We ran r2SCAN on the (10-11) facet of Ti15PdS32 (R3m, rhombohedral) (remark: may be polar) and found that its specific surface energy is 0.45 J m-2.
When the (100) facet of RuNiS4 (P21/c, monoclinic) is calculated with r2SCAN, the specific surface energy is 0.84 J m-2.
When Tl4KSe2I (I4/mcm, tetragonal) is calculated with r2SCAN+rVV10, the K_0 is 24 GPa.
When Zr3Cu2Tl2S8 (C2/m, monoclinic) is calculated with r2SCAN, the shear modulus of elasticity is 23 GPa and the Young modulus is 57 GPa.
When Ni7CdC32O32 (R3, rhombohedral) is calculated with r2SCAN+rVV10, the density ρ is 1.99 g/cc, the energy above the lowest-energy combination of other phases is 454 meV atom⁻¹ and the cohesive energy of the solid is 5.78 eV atom⁻¹.
We ran r2SCAN on an isolated Si impurity in AlV4C3 MAX phase and found that its solution energy of Si on the C site is 3.53 eV, its ΔH_sol(Si on C site) at saturation is 3.88 eV and its misfit volume of substitutional silicon on the carbon sublattice is 10.2 Å^3.
When Rb3CaNb4P8O32 (P1, triclinic) is calculated with PBEsol, the atomic volume is 15.8 Å^3/atom.
We ran r2SCAN on lanthanum nickel carbide (Amm2, orthorhombic) and found that its atomic volume is 13.9 Å^3/atom.
We ran r2SCAN on the (221) facet of uranium antimonide (Pm-3m, cubic) and found that its specific surface energy is 0.75 J m-2.
When GaNiLi3 (R3m, rhombohedral) is calculated with RPA on RPBE's orbitals, for r2SCAN's lowest face, the surface energy γ (RPA) is 0.68 J m-2.
We ran r2SCAN+U on CrLi4O4 (Cmcm, orthorhombic) and found that its atomic volume is 9.6 Å^3/atom.
When the (10-14) surface of YZnSn (P63/mmc) is calculated with r2SCAN, the workfunction is 4.16 eV.